Simulation summary

Crystal & Symmetry & System & Method & Electron affinity (EA) [eV] & experiment \\
\hline
IrBr3 & C2/m & 2D sheet, 2L & r2SCAN+rVV10 & 4.05 & - \\
Ga3AlP2As2 & R3m & (11-20) surface plane, 7.9 Å slab & DFT (LDA) & 4.29 & - \\
K2PtC2 & P-3m1 & (11-20) surface, 12.7 Å film & DFT-r2SCAN & 2.02 & - \\
ZnHgSeTe & R3m & (11-20) surface, 6.4 Å film & PBEsol+D3 & 4.08 & - \\
GaInAsBi & R3m & (11-20) surface plane, 6.7 Å slab & WC & 4.32 & - \\
ScTaO4 & P-1 & (010) surface plane, 10.2 Å slab & DFT-PBEsol & 1.14 & - \\
TiGe2O6 & C2 & (001) surface plane, 5.9 Å slab & PBE+U & 4.82 & - \\
MgZrO3 & R3c & (11-20) surface plane, 5.3 Å slab & HSE06@PBE & 1.81 & - \\
diamond-cubic Sn & - & (110) surface plane, 9.5 Å thick hydrogen-passivated film & DFT-r2SCAN & 3.87 & - \\
SnHgSe2 & Cm & sheet, 1 layer & HSE06@PBE & 4.00 & - \\
rhombohedral Bi & - & (0001) surface plane, 3.9 Å slab & DFT-PBEsol & 4.22 & - \\
Mg3P2 & Pn-3m & (111) surface plane, 10.4 Å slab & PBE0@PBE & 2.27 & - \\
Al2NP & P3m1 & (11-20) surface, 5.2 Å film & DFT-HSE06 & 3.50 & - \\
alpha-cristobalite SiO2 & - & (001) surface plane, 7.0 Å slab & DFT-PBEsol & 4.51 & SiO2 (amorphous): electron affinity = 0.9 eV (300 K, approximate) \\
MgScAlO4 & R3m & (11-20) surface, 4.9 Å film & DFT-PBEsol & 2.09 & - \\
1T-PtSe2 & P-3m1 & 2D sheet, 2L & r2SCAN+rVV10 & 4.71 & - \\